First-principles data

## amorphous SiO2 surface model (OH coverage = 4.1 nm⁻²), band of the Si-O stretch of OH bonded to Si (mixed with the motion of the slab's own bonds; the lower in wavenumber of 2 such; one mode per cell) at the reacting site before the step O-H* + (O)2Hf(C5H5)(NMe2)* → (O)3Hf(C5H5)* + HNMe2 (earlier: HfCp(NMe2)3 binds at O-H and loses NMe2 as HNMe2, then the grafted group loses NMe2 as HNMe2 to another O-H), 1.5 nm² per periodic cell
rev-vdW-DF2 results
remark: not checked against measurements; one small patch, and a learned potential made the glass
infrared intensity (per cell, field normal to the surface): 0.0 km/mol